Within RPBE//r2SCAN+rVV10, the etch step (*O)SiF3 + H2O(g) → *OH + SiF3(OH)(g) (H2O breaking the last Si-O back bond; once the site has reacted with 2 HF) on amorphous SiO2 with 4.1 OH per nm² (at a site where one Si atom starts bonded to F at 1.57, F at 1.57, F at 1.57, O at 1.59 Å, 1.45 nm² cell) (remark: r2SCAN+rVV10 missed its lab check on barriers; one patch of a glass that a learned potential made; one site of one small amorphous model; the surface is metastable, as it has a lower form) is found to have an intrinsic barrier from the adsorbed state of 1.70 eV, an energy of the transition state relative to the isolated reactants of 1.23 eV and a reverse activation energy from the adsorbed products of 1.36 eV.
The reaction Si-H* + ZrCl4 → Si-Cl* + ZrHCl3 (ligand's swap with surface hydrogen) on Si(100)-2×1 slab with the dangling bond of every dimer atom saturated by one H (lateral cell size 1.18 nm²) was studied in rev-vdW-DF2//r2SCAN+rVV10 (remark: not checked against measurements), where its barrier height ΔE‡ referenced to the adsorbed reactant state equals 1.06 eV, its ΔE‡ relative to separated reactants equals 0.59 eV, its reverse activation energy relative to the adsorbed products equals 0.16 eV and its overall barrier height including desorption, max(Ej − Ei) over all states i and later states j equals 1.63 eV.